DFT results

r2SCAN+rVV10 gives a free-standing (010) film of 6 cation layers cut from polar orthorhombic (Pca21) HfO2 (polar axis c, with 1 HCl taken up on each face per 26 Å² cell) (remark: not checked against measurements; the bare film is only metastable) a binding energy per adsorbed HCl relative to the pristine film (negative for favorable binding) of -2.264 eV.
PBEsol on r2SCAN+rVV10 geometries gives a free-standing (001) film of 6 cation layers cut from polar orthorhombic (Pca21) Hf0.5Zr0.5O2 (polar axis c, Hf and Zr in alternate planes, with 1 × (NH2⁻ added on the positive face and H⁺ added on the negative face) per 26 Å² cell) (remark: not checked against measurements; rough, as the bare film leaves this phase) a NH3 adsorption energy per pair of charges placed on the faces, relative to the clean slab (negative if exothermic) of -0.169 eV.
PBEsol on r2SCAN+rVV10 geometries predicts that a free-standing (100) film of 6 cation layers cut from antipolar orthorhombic (Pbca) ZrO2 (indexed on a 10.1 × 5.3 × 5.1 Å cell, with 2 HCl taken up on each face per 27 Å² cell) (remark: not checked against measurements; the bare film is only metastable) has a binding energy per adsorbed HCl relative to the pristine film (negative for favorable binding) of -1.680 eV.